Calculations on the reaction PH2C(CH3)3(g) → PHC(CH3)3* + H* (dissociative adsorption; PHC(CH3)3 goes to the In atom and H to the P atom) at the two atoms of one dimer (bare In and bare P) on clean InP(001)-(2×4) with surface heterodimers (cell cross-section 2.77 nm² parallel to the surface) with HSE06-D3(BJ)//r2SCAN+rVV10 (remark: r2SCAN+rVV10 missed its lab check on barriers) yield a barrier height referenced to the adsorbed state of 1.22 eV, a transition-state energy relative to the separated reactants of 0.02 eV and a reverse barrier of 1.01 eV.

Calculations on the aqueous equilibrium [MoO(OH)4]⁻ + Cl⁻ + H⁺ ⇌ [MoOCl(OH)3(H2O)]⁻ with r2SCAN-D4/SMD//B3LYP-D4 with 12 explicit outer waters (remark: not checked against measurements, and ωB97M-V/SMD's mean absolute error on binding constants is 1.8 log units) yield a base-10 logarithm of the equilibrium constant at 25 °C of -0.8.